Task: estimate the r²SCAN result for a neutral missing N atom (v<sub>N</sub>) in CeAl<sub>2</sub>N<sub>3</sub> (Cmc2<sub>1</sub>, #36) (N-rich).
Answer: defect formation energy 4.36 eV

Task: estimate the r²SCAN result for a neutral missing N atom (v<sub>N</sub>) in Si<sub>15</sub>C<sub>12</sub>N<sub>4</sub> (I-43m, #217) (N-rich).
Answer: defect formation energy 4.72 eV

Task: estimate the r²SCAN+rVV10 result for a neutral Th vacancy in Ca2ThBrF5 (R-3m) (Th-rich).
Answer: defect formation energy -0.03 eV

Task: estimate the r²SCAN result for a neutral Cu vacancy in BaCuP (Pnma) (Cu-rich).
Answer: defect formation energy 1.34 eV